Computed values

At the HSE level, Ba2Rh2Zn in R-3m, rhombohedral ((0001) biaxial strain, ε = -1.6%) shows a cell volume per atom of 33 Å³ per atom.
According to r2SCAN+D3(BJ)-ATM, Ba2O6SeSr in Fm-3m, cubic has a cell volume per atom of 15 Å³ per atom.